Simulation summary

beta-ZrMo2O8 by G0W0@r2SCAN (with r2SCAN's spin-orbit coupling added) => calculated lowest direct energy gap at the G0W0 level including spin–orbit interaction 4.89 eV, smallest vertical gap minus band gap by single-shot GW including spin-orbit effects 0.10 eV
tetragonal AgInGeSe4 in I-4, no. 82 by G0W0@r2SCAN (with r2SCAN's spin-orbit coupling added) => calculated lowest direct energy gap at the G0W0 level including spin–orbit interaction 1.93 eV, smallest vertical gap minus band gap by single-shot GW including spin-orbit effects 0.00 eV
luzonite Ga3AlAs4 by G0W0@r2SCAN (with r2SCAN's spin-orbit coupling added) => calculated lowest direct energy gap at the G0W0 level including spin–orbit interaction 1.72 eV, smallest vertical gap minus band gap by single-shot GW including spin-orbit effects 0.00 eV
orthorhombic Cs2Te2 in Pbam, no. 55 by G0W0@r2SCAN (with r2SCAN's spin-orbit coupling added) => calculated lowest direct energy gap at the G0W0 level including spin–orbit interaction 2.58 eV, smallest vertical gap minus band gap by single-shot GW including spin-orbit effects 0.09 eV
B3 BeTe by G0W0@r2SCAN (with r2SCAN's spin-orbit coupling added) => calculated lowest direct energy gap at the G0W0 level including spin–orbit interaction 4.69 eV, smallest vertical gap minus band gap by single-shot GW including spin-orbit effects 1.88 eV
ZrIrSb in F-43m by G0W0@r2SCAN (with r2SCAN's spin-orbit coupling added) => calculated lowest direct energy gap at the G0W0 level including spin–orbit interaction 2.05 eV, smallest vertical gap minus band gap by single-shot GW including spin-orbit effects 0.30 eV
monoclinic AuIrSe4 in P2/m, no. 10 by G0W0@r2SCAN (with r2SCAN's spin-orbit coupling added) => calculated lowest direct energy gap at the G0W0 level including spin–orbit interaction 1.17 eV, smallest vertical gap minus band gap by single-shot GW including spin-orbit effects 0.50 eV
orthorhombic LaAuO3 in Pbcm, no. 57 by G0W0@r2SCAN (with r2SCAN's spin-orbit coupling added) => calculated lowest direct energy gap at the G0W0 level including spin–orbit interaction 3.62 eV, smallest vertical gap minus band gap by single-shot GW including spin-orbit effects 0.00 eV
rhombohedral ZrSnO3 in R-3, no. 148 by G0W0@r2SCAN (with r2SCAN's spin-orbit coupling added) => calculated lowest direct energy gap at the G0W0 level including spin–orbit interaction 4.87 eV, smallest vertical gap minus band gap by single-shot GW including spin-orbit effects 0.99 eV
tetragonal AgAl3As2Se2 in P-4m2, no. 115 by G0W0@r2SCAN (with r2SCAN's spin-orbit coupling added) => calculated lowest direct energy gap at the G0W0 level including spin–orbit interaction 2.38 eV, smallest vertical gap minus band gap by single-shot GW including spin-orbit effects 0.00 eV
monoclinic Ag2CdSiSe2S2 in C2, no. 5 by G0W0@r2SCAN (with r2SCAN's spin-orbit coupling added) => calculated lowest direct energy gap at the G0W0 level including spin–orbit interaction 1.94 eV, smallest vertical gap minus band gap by single-shot GW including spin-orbit effects 0.11 eV
beta-LiGaO2 by G0W0@r2SCAN (with r2SCAN's spin-orbit coupling added) => calculated lowest direct energy gap at the G0W0 level including spin–orbit interaction 6.20 eV, smallest vertical gap minus band gap by single-shot GW including spin-orbit effects 0.00 eV
Li2Ga7 in R3m by G0W0@r2SCAN (with r2SCAN's spin-orbit coupling added) => calculated lowest direct energy gap at the G0W0 level including spin–orbit interaction 0.81 eV, smallest vertical gap minus band gap by single-shot GW including spin-orbit effects 0.61 eV
rhombohedral LiScS2 in R-3m, no. 166 by G0W0@r2SCAN => calculated lowest direct energy gap at the G0W0 level including spin–orbit interaction 4.24 eV, smallest vertical gap minus band gap by single-shot GW including spin-orbit effects 1.09 eV
monoclinic BeSnAsP in Cc, no. 9 by G0W0@r2SCAN (with r2SCAN's spin-orbit coupling added) => calculated lowest direct energy gap at the G0W0 level including spin–orbit interaction 1.66 eV, smallest vertical gap minus band gap by single-shot GW including spin-orbit effects 0.12 eV
hexagonal Al5C3N in P6_3/mmc, no. 194 by G0W0@r2SCAN => calculated lowest direct energy gap at the G0W0 level including spin–orbit interaction 3.39 eV, smallest vertical gap minus band gap by single-shot GW including spin-orbit effects 0.74 eV